{"formula": "intermetallic BaMg6Ag4", "sg": "#187", "case": "(11-20) surface", "xc": "r2SCAN meta-GGA", "work function [eV]": 3.39}
{"formula": "Ag4ZnGa", "sg": "Pnma", "case": "(001) surface", "xc": "RPBE", "surface energy [J/m²]": 0.59}
{"formula": "intermetallic MgPd2In3", "sg": "#227", "xc": "r2SCAN meta-GGA", "magnetic moment [μB per atom]": 0.00}
{"formula": "intermetallic Nb2Ga5", "sg": "#127", "xc": "r2SCAN meta-GGA", "bulk modulus [GPa]": 121}
{"formula": "thortveitite-type Sc2Ge2O7", "sg": "#12", "xc": "HSE06 hybrid DFT", "formation energy [eV per atom]": -2.66}
{"formula": "Ga4HgSb4Te", "sg": "#160", "case": "(11-20) surface", "xc": "band alignment in G0W0 (on r²SCAN's bands)", "ionisation energy by G0W0 at the most stable face [eV]": 5.20, "electron affinity by G0W0 [eV]": 4.76}
{"formula": "Cr7TcN16 (chromium technetium nitride)", "sg": "#187", "xc": "r2SCAN meta-GGA", "volume [Å³ per atom]": 8.0}
{"formula": "Hf3Se4 (hafnium selenide)", "sg": "#176", "xc": "r2SCAN meta-GGA", "magnetic moment [μB per atom]": 0.00}